{"formula": "Rb2Pt(CN)4", "sg": "Imma", "case": "substitutional sulfur impurity at the nitrogen site, site 8g at 0.25 0.53 0.25", "xc": "r2SCAN with HSE06 band edges", "(1+/0) level relative to the valence band maximum [eV]": 2.01, "(1+/0) level's depth below the conduction band minimum [eV]": 1.48}
{"formula": "RbTi2Br9", "sg": "P2/c", "case": "Br vacancy, site 4g at 0.29 0.4 0.45", "xc": "HSE06", "(1+/0) level relative to the valence band maximum [eV]": 1.61, "(1+/0) level's depth below the conduction band minimum [eV]": 1.08}
{"formula": "α-La2WO6", "case": "substitutional ytterbium impurity at the lanthanum site, site 2a at 0 0.04 0", "xc": "r2SCAN with HSE06 band edges", "(1+/0) level relative to the valence band maximum [eV]": 0.87, "(1+/0) level's depth below the conduction band minimum [eV]": 3.47, "(0/1-) level relative to the valence band maximum [eV]": 3.36, "(0/1-) level's depth below the conduction band minimum [eV]": 0.98}
{"formula": "hexagonal BaAl2O4", "sg": "P63", "case": "O vacancy, site 6c at 0.18 0.68 0.74", "xc": "DD-RSH-CAM", "remark": "further charges may be stable", "(2+/0) level relative to the valence band maximum [eV]": 4.73, "(2+/0) level's depth below the conduction band minimum [eV]": 3.31}
{"formula": "Ba4In2Te2Se5", "sg": "P4/mbm", "case": "hydrogen interstitial", "xc": "r2SCAN+rVV10 with HSE06 band edges", "(1+/1-) level relative to the valence band maximum [eV]": 1.84, "(1+/1-) level's depth below the conduction band minimum [eV]": 0.82}
{"formula": "BaSr2AlO4F", "sg": "I4/mcm", "case": "barium vacancy", "xc": "r2SCAN with HSE06 band edges", "(1-/2-) level relative to the valence band maximum [eV]": 1.41, "(1-/2-) level's depth below the conduction band minimum [eV]": 4.71}
{"formula": "BaMg2P2", "sg": "P-3m1", "case": "barium-on-magnesium antisite", "xc": "r2SCAN+rVV10 with HSE06 band edges", "(1+/0) level relative to the valence band maximum [eV]": 0.10, "(1+/0) level's depth below the conduction band minimum [eV]": 1.68}
{"formula": "CuGa3As2Te2", "sg": "P-4m2", "case": "Te vacancy", "xc": "DD-RSH-CAM", "remark": "further charges may be stable", "(0/2-) level relative to the valence band maximum [eV]": 0.62, "(0/2-) level's depth below the conduction band minimum [eV]": 0.52}